Computed values

Crystal; Space group; Functional; Remark; Largest atomic moment [μB]; Magnetisation [T]; Size of the spin polarisation at Fermi level [%]; Lead of parallel spins over the best other order [meV per magnetic atom]
orthorhombic PbFeU6O16; Immm; r2SCAN+U+rVV10; the magnetic order is undecided; 3.62; 0.45; 100; 2